Calculated properties

| crystal | system | method | remark | result |
|---|---|---|---|---|
| bare Pt(111) | ordered monolayer of the amine C10H6F17N (R-NH2 → RNH2*, R = 1H,1H,2H,2H-perfluorodecyl), 3.75 molecules per nm², 1 per cell | r2SCAN+rVV10 on rev-vdW-DF2 geometries | not checked against measurements | reaction energy per molecule relative to the uncoated surface and gas-phase molecules (negative = favorable) -2.13 eV; substrate workfunction (WF) before SAM deposition 5.83 eV |
| bare Al(111) surface | ordered monolayer of the phosphonic acid C12H27O3P (R-PO(OH)2 → RPO3H* + ½ H2, R = dodecyl), areal density 4.84 nm⁻², 1-molecule supercell | rev-vdW-DF2 | not checked against measurements; a thicker slab binds a little more weakly | reaction energy per molecule relative to the uncoated surface and gas-phase molecules (negative = favorable) -3.35 eV; SAM formation energy per area vs the unfunctionalized surface and gas-phase precursor (favorable when negative) -16.2 eV/nm² |
| bare ZrN(100) surface | ordered monolayer of the thiol C6H6S (R-SH → RS* + ½ H2, R = phenyl), areal density 3.82 nm⁻², 2-molecule supercell | r2SCAN+rVV10 on rev-vdW-DF2 geometries | not checked against measurements | reaction energy per molecule relative to the uncoated surface and gas-phase molecules (negative = favorable) -2.45 eV; substrate workfunction (WF) before SAM deposition 2.29 eV |
| bare tetragonal W2N(001), of the β-Mo2N type | ordered monolayer of the phosphonic acid C8H19O3P (R-PO(OH)2 → RPO3H* + ½ H2, R = octyl), areal density 3.64 nm⁻², 2-molecule supercell | r2SCAN+rVV10 on rev-vdW-DF2 geometries | not checked against measurements; the uncoated surface has a lower, rebuilt form | reaction energy per molecule relative to the uncoated surface and gas-phase molecules (negative = favorable) -4.38 eV |
| bare Cu(110) surface | ordered monolayer of the amine C18H39N (R-NH2 → RNH2*, R = octadecyl), areal density 4.46 nm⁻², 2-molecule supercell | optB88-vdW on rev-vdW-DF2 geometries | not checked against measurements; a thicker slab binds a little more weakly | reaction energy per molecule relative to the uncoated surface and gas-phase molecules (negative = favorable) -2.88 eV |
| bare tetragonal SrTiO3(001), TiO2-ended | ordered monolayer of the phosphonic acid C10H6F17O3P (R-PO(OH)2 → RPO3H* + H*, R = 1H,1H,2H,2H-perfluorodecyl, H* on a surface anion), areal density 2.2 nm⁻², 2-molecule supercell | BEEF-vdW on rev-vdW-DF2 geometries | not checked against measurements | reaction energy per molecule relative to the uncoated surface and gas-phase molecules (negative = favorable) -3.29 eV |
| bare Ru(10-10) | ordered monolayer of the phosphonic acid C12H27O3P (R-PO(OH)2 → RPO3H* + ½ H2, R = dodecyl), 4.36 molecules per nm², 1 per cell | optB88-vdW on rev-vdW-DF2 geometries | not checked against measurements | reaction energy per molecule relative to the uncoated surface and gas-phase molecules (negative = favorable) -3.86 eV |
| bare Ta(110) surface | ordered monolayer of the carboxylic acid C12H25NO2 (R-COOH → RCOO* + ½ H2, R = 11-aminoundecyl), areal density 5.21 nm⁻², 2-molecule supercell | optB88-vdW on rev-vdW-DF2 geometries | not checked against measurements; a carboxylate has bent over, and binds through its carbon too | reaction energy per molecule relative to the uncoated surface and gas-phase molecules (negative = favorable) -4.49 eV |